Simulation summary

transition-state theory on rev-vdW-DF2//r2SCAN+rVV10 (no better than guessing on published processes) predicts that the initial uptake of MoCl5 after the inhibitor butylphosphonic acid (100 Pa; a full layer wherever it stays) on bare Mo(110) versus AlN(0001), with NH2 on three in four of the top Al atoms and NH3 on the rest (precursor at 10 Pa) (remark: this method missed its lab check on sticking probabilities; first steps on ideal surfaces, not a film's selectivity; this approach missed its lab check on selectivity) has a log10 of the uptake rate on Mo(110) over that on AlN (250 °C) of -37.4.